{"formula": "the aqueous oxidation of the Ge-Si bond of GeH(SiH3)2-SiH3 (a cluster model of SiGe) by H2O2 with NH3", "case": "3 further explicit waters, etchant at 1 mol/L, its parts already together, multistep oxidation", "xc": "ωB97M-V/SMD//B3LYP-D4", "remark": "this method missed its lab check; ωB97M-V's barriers for Ge and SiGe are far above those from measured etch rates", "gas-phase electronic part of the Gibbs energy barrier at 25 °C [kJ/mol]": 71.6, "continuum solvation part of the Gibbs energy barrier at 25 °C [kJ/mol]": -57.0, "zero-point part of the Gibbs energy barrier at 25 °C [kJ/mol]": 7.4, "thermal enthalpy part of the Gibbs energy barrier at 25 °C [kJ/mol]": -0.2, "entropic (-TΔS) part of the Gibbs energy barrier at 25 °C [kJ/mol]": 55.9}
{"formula": "OH⁻/N(CH3)4⁺ etching of the Si-H bond of SiH3-H in water", "case": "3 extra explicit H2O, [preassociated etchant] = 1 M, associative mechanism", "xc": "ωB97M-V/SMD//B3LYP-D4", "remark": "this method missed its lab check; rough, as its top isn't a saddle", "gas-phase electronic part of the Gibbs energy barrier at 25 °C [kJ/mol]": 60.7, "continuum solvation part of the Gibbs energy barrier at 25 °C [kJ/mol]": -40.7, "zero-point part of the Gibbs energy barrier at 25 °C [kJ/mol]": -5.4, "thermal enthalpy part of the Gibbs energy barrier at 25 °C [kJ/mol]": 3.8, "entropic (-TΔS) part of the Gibbs energy barrier at 25 °C [kJ/mol]": 26.8}
{"formula": "aqueous cleavage of the Si-Si bond of SiH(NH2)2-SiH3 (a cluster model of silicon-rich nitride) by F⁻", "case": "1 M etchant, 3 more waters treated explicitly, associative channel", "xc": "ωB97M-V/SMD//B3LYP-D4", "remark": "this method missed its lab check", "gas-phase electronic part of the Gibbs energy barrier at 25 °C [kJ/mol]": -44.2, "continuum solvation part of the Gibbs energy barrier at 25 °C [kJ/mol]": 52.7, "zero-point part of the Gibbs energy barrier at 25 °C [kJ/mol]": -6.8, "thermal enthalpy part of the Gibbs energy barrier at 25 °C [kJ/mol]": -2.3, "entropic (-TΔS) part of the Gibbs energy barrier at 25 °C [kJ/mol]": 57.4}
{"formula": "cleavage of the Si-O bond of SiH(SiH3)2-OH, a cluster model of silicon, by H₂O in aqueous solution", "case": "associative route in pure H₂O, 3 explicit waters in addition to the reactants", "xc": "ωB97M-V/SMD//B3LYP-D4", "remark": "this method missed its lab check", "gas-phase electronic part of the Gibbs energy barrier at 25 °C [kJ/mol]": 36.9, "continuum solvation part of the Gibbs energy barrier at 25 °C [kJ/mol]": 0.8, "zero-point part of the Gibbs energy barrier at 25 °C [kJ/mol]": 10.3, "thermal enthalpy part of the Gibbs energy barrier at 25 °C [kJ/mol]": -4.1, "entropic (-TΔS) part of the Gibbs energy barrier at 25 °C [kJ/mol]": 52.0}
{"formula": "Si–N bond cleavage in the silicon nitride cluster model Si(OH)F2-NHSiH3 by two HF molecules in aqueous solution", "case": "3 extra explicit H2O, [preassociated etchant] = 1 M, associative mechanism", "xc": "ωB97M-V/SMD//B3LYP-D4", "remark": "this method missed its lab check; ωB97M-V's Si-N barriers are far below those from measured etch rates", "gas-phase electronic part of the Gibbs energy barrier at 25 °C [kJ/mol]": 14.6, "continuum solvation part of the Gibbs energy barrier at 25 °C [kJ/mol]": -37.6, "zero-point part of the Gibbs energy barrier at 25 °C [kJ/mol]": 6.9, "thermal enthalpy part of the Gibbs energy barrier at 25 °C [kJ/mol]": -0.7, "entropic (-TΔS) part of the Gibbs energy barrier at 25 °C [kJ/mol]": 55.8}
{"formula": "the aqueous cleavage of the Ga-O bond of Ga(OH)2(H2O)-OSn(OH)3 (a cluster model of an oxide of In, Ga, Zn or Sn, such as IGZO or ITO) by HF", "case": "3 further explicit waters, etchant at 1 mol/L, a path on which the metal first binds the new group", "xc": "ωB97M-V/SMD//B3LYP-D4", "remark": "this method missed its lab check; the metal has fewer neighbors than in many solids, so may react far more easily than its film; the metal may hold too few waters; ωB97M-V's barriers on metals are below measured ones; forms with a further bridge, which can be much lower, were left out", "gas-phase electronic part of the Gibbs energy barrier at 25 °C [kJ/mol]": 62.5, "continuum solvation part of the Gibbs energy barrier at 25 °C [kJ/mol]": -18.9, "zero-point part of the Gibbs energy barrier at 25 °C [kJ/mol]": -8.2, "thermal enthalpy part of the Gibbs energy barrier at 25 °C [kJ/mol]": 0.0, "entropic (-TΔS) part of the Gibbs energy barrier at 25 °C [kJ/mol]": -1.2}
{"formula": "oxidation of the Ge–Si bond in the SiGe cluster model GeH(SiH3)(OH)-SiH3 by H2SO5 in aqueous solution", "case": "concerted oxidation pathway, 3 extra explicit waters, 1 mol L⁻¹ pre-associated etchant", "xc": "ωB97M-V/SMD//B3LYP-D4", "remark": "this method missed its lab check; ωB97M-V's barriers for Ge and SiGe are far above those from measured etch rates", "gas-phase electronic part of the Gibbs energy barrier at 25 °C [kJ/mol]": 43.5, "continuum solvation part of the Gibbs energy barrier at 25 °C [kJ/mol]": -13.5, "zero-point part of the Gibbs energy barrier at 25 °C [kJ/mol]": -2.0, "thermal enthalpy part of the Gibbs energy barrier at 25 °C [kJ/mol]": 0.0, "entropic (-TΔS) part of the Gibbs energy barrier at 25 °C [kJ/mol]": 52.7}
{"formula": "the aqueous cleavage of the Ga-N bond of GaF2(H2O)-NHGa(OH)2(H2O) (a cluster model of GaN) by OH⁻", "case": "3 further explicit waters, etchant at 1 mol/L, hydrolysis", "xc": "ωB97M-V/SMD//B3LYP-D4", "remark": "this method missed its lab check; the metal has fewer neighbors than in many solids, so may react far more easily than its film; the metal may hold too few waters; ωB97M-V's barriers on metals are below measured ones; forms with a further bridge, which can be much lower, were left out", "gas-phase electronic part of the Gibbs energy barrier at 25 °C [kJ/mol]": 34.9, "continuum solvation part of the Gibbs energy barrier at 25 °C [kJ/mol]": 23.5, "zero-point part of the Gibbs energy barrier at 25 °C [kJ/mol]": -5.0, "thermal enthalpy part of the Gibbs energy barrier at 25 °C [kJ/mol]": -0.6, "entropic (-TΔS) part of the Gibbs energy barrier at 25 °C [kJ/mol]": -0.2}
{"formula": "Si-Ge bond breaking by OH⁻(aq) in SiGe modeled as a Si(GeH3)(OH)2-GeH3 cluster", "case": "no extra explicit waters, [etchant] = 1 mol/L, by an associative mechanism", "xc": "ωB97M-V/SMD//B3LYP-D4", "remark": "this method missed its lab check; with so few waters the barrier may be far off; ωB97M-V's barriers for Ge and SiGe are far above those from measured etch rates", "gas-phase electronic part of the Gibbs energy barrier at 25 °C [kJ/mol]": 21.1, "continuum solvation part of the Gibbs energy barrier at 25 °C [kJ/mol]": 28.8, "zero-point part of the Gibbs energy barrier at 25 °C [kJ/mol]": -0.5, "thermal enthalpy part of the Gibbs energy barrier at 25 °C [kJ/mol]": -3.5, "entropic (-TΔS) part of the Gibbs energy barrier at 25 °C [kJ/mol]": 8.7}
{"formula": "cleavage by aqueous H3PO4 of the P–O bond in the PSG cluster model PO(OH)2-OPO(OH)2", "case": "1 M etchant, 3 more waters treated explicitly, associative channel", "xc": "ωB97M-V/SMD//B3LYP-D4", "remark": "this method missed its lab check", "gas-phase electronic part of the Gibbs energy barrier at 25 °C [kJ/mol]": 107.3, "continuum solvation part of the Gibbs energy barrier at 25 °C [kJ/mol]": -18.6, "zero-point part of the Gibbs energy barrier at 25 °C [kJ/mol]": 9.1, "thermal enthalpy part of the Gibbs energy barrier at 25 °C [kJ/mol]": -3.2, "entropic (-TΔS) part of the Gibbs energy barrier at 25 °C [kJ/mol]": 8.0}
{"formula": "NbO(OH)2-NHNbO(OH)2 + HF/H3O⁺ reaction (aq, Nb–N cleavage, cluster model of oxidized Nb nitride surface)", "case": "3 more waters included explicitly, 1 mol dm⁻³ etchant with its components already associated, metal first takes up the new ligand", "xc": "ωB97M-V/SMD//B3LYP-D4", "remark": "this method missed its lab check; the metal has fewer neighbors than in many solids, so may react far more easily than its film; the metal may hold too few waters; ωB97M-V's barriers on metals are below measured ones; forms with a further bridge, which can be much lower, were left out", "gas-phase electronic part of the Gibbs energy barrier at 25 °C [kJ/mol]": 19.5, "continuum solvation part of the Gibbs energy barrier at 25 °C [kJ/mol]": 18.3, "zero-point part of the Gibbs energy barrier at 25 °C [kJ/mol]": -5.8, "thermal enthalpy part of the Gibbs energy barrier at 25 °C [kJ/mol]": 0.2, "entropic (-TΔS) part of the Gibbs energy barrier at 25 °C [kJ/mol]": -3.0}
{"formula": "aqueous-phase Si-O bond breaking of the silylated oxide or low-k film cluster model Si(OH)3-OSi(CH3)3 by H3PO4", "case": "1 M etchant, 3 more waters treated explicitly, associative channel", "xc": "ωB97M-V/SMD//B3LYP-D4", "remark": "this method missed its lab check", "gas-phase electronic part of the Gibbs energy barrier at 25 °C [kJ/mol]": -40.6, "continuum solvation part of the Gibbs energy barrier at 25 °C [kJ/mol]": 47.3, "zero-point part of the Gibbs energy barrier at 25 °C [kJ/mol]": 7.2, "thermal enthalpy part of the Gibbs energy barrier at 25 °C [kJ/mol]": -6.2, "entropic (-TΔS) part of the Gibbs energy barrier at 25 °C [kJ/mol]": 70.8}
{"formula": "aqueous Si-Cl hydrolysis on post-halogen-etch Si (Si(SiH3)3-Cl cluster) with H3O⁺ as the acid", "case": "1 M etchant, 2 more waters treated explicitly, associative channel", "xc": "ωB97M-V/SMD//B3LYP-D4", "remark": "this method missed its lab check; rough, as its top isn't a saddle; probably too high, as the hydronium must stay beside the bond", "gas-phase electronic part of the Gibbs energy barrier at 25 °C [kJ/mol]": 97.6, "continuum solvation part of the Gibbs energy barrier at 25 °C [kJ/mol]": -60.6, "zero-point part of the Gibbs energy barrier at 25 °C [kJ/mol]": -3.2, "thermal enthalpy part of the Gibbs energy barrier at 25 °C [kJ/mol]": -0.3, "entropic (-TΔS) part of the Gibbs energy barrier at 25 °C [kJ/mol]": 49.6}
{"formula": "H3PO4-mediated Si–N bond cleavage in the SiF3-NHSiF3 cluster model of SiN_x in water", "case": "1 M etchant, 3 more waters treated explicitly, associative channel", "xc": "ωB97M-V/SMD//B3LYP-D4", "remark": "this method missed its lab check; ωB97M-V's Si-N barriers are far below those from measured etch rates", "gas-phase electronic part of the Gibbs energy barrier at 25 °C [kJ/mol]": 67.3, "continuum solvation part of the Gibbs energy barrier at 25 °C [kJ/mol]": -27.0, "zero-point part of the Gibbs energy barrier at 25 °C [kJ/mol]": -1.4, "thermal enthalpy part of the Gibbs energy barrier at 25 °C [kJ/mol]": -4.2, "entropic (-TΔS) part of the Gibbs energy barrier at 25 °C [kJ/mol]": 8.8}
{"formula": "Sn(OH)3-NHSn(OH)3 + HF/H3O⁺ reaction (aq, Sn–N cleavage, cluster model of oxidized Sn nitride surface)", "case": "3 more waters included explicitly, 1 mol dm⁻³ etchant with its components already associated, metal first takes up the new ligand", "xc": "ωB97M-V/SMD//B3LYP-D4", "remark": "this method missed its lab check; the metal has fewer neighbors than in many solids, so may react far more easily than its film; the metal may hold too few waters; ωB97M-V's barriers on metals are below measured ones; forms with a further bridge, which can be much lower, were left out", "gas-phase electronic part of the Gibbs energy barrier at 25 °C [kJ/mol]": 123.8, "continuum solvation part of the Gibbs energy barrier at 25 °C [kJ/mol]": -39.6, "zero-point part of the Gibbs energy barrier at 25 °C [kJ/mol]": -4.9, "entropic (-TΔS) part of the Gibbs energy barrier at 25 °C [kJ/mol]": 2.5}
{"formula": "aqueous cleavage of the Si-H bond of Si(OH)3-H by F⁻ with NH4⁺", "case": "3 extra explicit H2O, [preassociated etchant] = 1 M, associative mechanism", "xc": "ωB97M-V/SMD//B3LYP-D4", "remark": "this method missed its lab check", "gas-phase electronic part of the Gibbs energy barrier at 25 °C [kJ/mol]": -11.7, "continuum solvation part of the Gibbs energy barrier at 25 °C [kJ/mol]": 37.5, "zero-point part of the Gibbs energy barrier at 25 °C [kJ/mol]": -0.7, "thermal enthalpy part of the Gibbs energy barrier at 25 °C [kJ/mol]": -0.7, "entropic (-TΔS) part of the Gibbs energy barrier at 25 °C [kJ/mol]": 51.8}
{"formula": "Si–H hydrolysis of SiH3-H (aqueous, NH3-assisted)", "case": "1 M etchant, 3 more waters treated explicitly, associative channel", "xc": "ωB97M-V/SMD//B3LYP-D4", "remark": "this method missed its lab check; rough, as its top isn't a saddle", "gas-phase electronic part of the Gibbs energy barrier at 25 °C [kJ/mol]": 112.4, "continuum solvation part of the Gibbs energy barrier at 25 °C [kJ/mol]": -55.8, "zero-point part of the Gibbs energy barrier at 25 °C [kJ/mol]": -2.0, "thermal enthalpy part of the Gibbs energy barrier at 25 °C [kJ/mol]": -1.8, "entropic (-TΔS) part of the Gibbs energy barrier at 25 °C [kJ/mol]": 41.5}
{"formula": "Si–O bond cleavage in the low-k organosilicate cluster model Si(CH3)(OH)2–OSi(OH)3 by OH⁻ with N(CH3)4⁺ in aqueous solution", "case": "3 extra explicit H2O, [preassociated etchant] = 1 M, associative mechanism", "xc": "ωB97M-V/SMD//B3LYP-D4", "remark": "this method missed its lab check", "gas-phase electronic part of the Gibbs energy barrier at 25 °C [kJ/mol]": 59.2, "continuum solvation part of the Gibbs energy barrier at 25 °C [kJ/mol]": 1.9, "zero-point part of the Gibbs energy barrier at 25 °C [kJ/mol]": 1.0, "thermal enthalpy part of the Gibbs energy barrier at 25 °C [kJ/mol]": -1.8, "entropic (-TΔS) part of the Gibbs energy barrier at 25 °C [kJ/mol]": 4.5}
{"formula": "aqueous cleavage of the Si-B bond of SiF3-BH3⁻ (a cluster model of boron-doped silicon) by HF", "case": "1 M etchant, 3 more waters treated explicitly, associative channel", "xc": "ωB97M-V/SMD//B3LYP-D4", "remark": "this method missed its lab check", "gas-phase electronic part of the Gibbs energy barrier at 25 °C [kJ/mol]": 99.8, "continuum solvation part of the Gibbs energy barrier at 25 °C [kJ/mol]": -26.7, "zero-point part of the Gibbs energy barrier at 25 °C [kJ/mol]": 1.8, "thermal enthalpy part of the Gibbs energy barrier at 25 °C [kJ/mol]": 2.2, "entropic (-TΔS) part of the Gibbs energy barrier at 25 °C [kJ/mol]": 43.5}
{"formula": "B–O bond scission by HF(aq) in the B(OH)2-OSi(OH)3 cluster model of borosilicate glass", "case": "1 additional explicit water molecule(s), etchant 1 mol/L, associative pathway", "xc": "ωB97M-V/SMD//B3LYP-D4", "remark": "this method missed its lab check", "gas-phase electronic part of the Gibbs energy barrier at 25 °C [kJ/mol]": 9.4, "continuum solvation part of the Gibbs energy barrier at 25 °C [kJ/mol]": -0.5, "zero-point part of the Gibbs energy barrier at 25 °C [kJ/mol]": 9.9, "thermal enthalpy part of the Gibbs energy barrier at 25 °C [kJ/mol]": -2.9, "entropic (-TΔS) part of the Gibbs energy barrier at 25 °C [kJ/mol]": 50.6}
{"formula": "aqueous oxidation of the Si-Si bond of SiH(NH2)2-SiH3 (a cluster model of silicon-rich nitride) by HO2⁻", "case": "3 extra explicit H2O, [etchant] = 1 M, multistep oxidation pathway", "xc": "ωB97M-V/SMD//B3LYP-D4", "remark": "this method missed its lab check; probably overstates the barrier, as another protonated group would leave first", "gas-phase electronic part of the Gibbs energy barrier at 25 °C [kJ/mol]": -80.6, "continuum solvation part of the Gibbs energy barrier at 25 °C [kJ/mol]": 115.6, "zero-point part of the Gibbs energy barrier at 25 °C [kJ/mol]": -1.9, "thermal enthalpy part of the Gibbs energy barrier at 25 °C [kJ/mol]": -4.0, "entropic (-TΔS) part of the Gibbs energy barrier at 25 °C [kJ/mol]": 9.7}
{"formula": "Ge–Si bond cleavage in GeH(SiH3)2-SiH3 (SiGe cluster model) by HF2⁻ and NH4⁺ in aqueous solution", "case": "microsolvated by 3 additional H2O, c(preassociated etchant) = 1 mol/L, direct path without an adduct", "xc": "ωB97M-V/SMD//B3LYP-D4", "remark": "this method missed its lab check; ωB97M-V's barriers for Ge and SiGe are far above those from measured etch rates", "gas-phase electronic part of the Gibbs energy barrier at 25 °C [kJ/mol]": 154.5, "continuum solvation part of the Gibbs energy barrier at 25 °C [kJ/mol]": -23.3, "zero-point part of the Gibbs energy barrier at 25 °C [kJ/mol]": -6.5, "thermal enthalpy part of the Gibbs energy barrier at 25 °C [kJ/mol]": 3.4, "entropic (-TΔS) part of the Gibbs energy barrier at 25 °C [kJ/mol]": 46.8}
{"formula": "reaction in water in which H2O2, acting with HCl, oxidizes the Ge–Si bond of Ge(SiH3)2(OH)-SiH3 (a molecular model of SiGe)", "case": "stepwise oxidation mechanism, with 3 additional explicit waters, etchant as a preformed complex at 1 M", "xc": "ωB97M-V/SMD//B3LYP-D4", "remark": "this method missed its lab check; ωB97M-V's barriers for Ge and SiGe are far above those from measured etch rates", "gas-phase electronic part of the Gibbs energy barrier at 25 °C [kJ/mol]": 53.6, "continuum solvation part of the Gibbs energy barrier at 25 °C [kJ/mol]": -28.3, "zero-point part of the Gibbs energy barrier at 25 °C [kJ/mol]": 2.8, "thermal enthalpy part of the Gibbs energy barrier at 25 °C [kJ/mol]": 0.3, "entropic (-TΔS) part of the Gibbs energy barrier at 25 °C [kJ/mol]": 53.6}
{"formula": "Si-O bond breaking by OH⁻(aq) in SiO2 modeled as a Si(OH)3-OSi(OH)2F cluster", "case": "1 M etchant, 3 more waters treated explicitly, associative channel", "xc": "ωB97M-V/SMD//B3LYP-D4", "remark": "this method missed its lab check", "gas-phase electronic part of the Gibbs energy barrier at 25 °C [kJ/mol]": 60.3, "continuum solvation part of the Gibbs energy barrier at 25 °C [kJ/mol]": 0.7, "zero-point part of the Gibbs energy barrier at 25 °C [kJ/mol]": -3.9, "thermal enthalpy part of the Gibbs energy barrier at 25 °C [kJ/mol]": -8.4, "entropic (-TΔS) part of the Gibbs energy barrier at 25 °C [kJ/mol]": 19.5}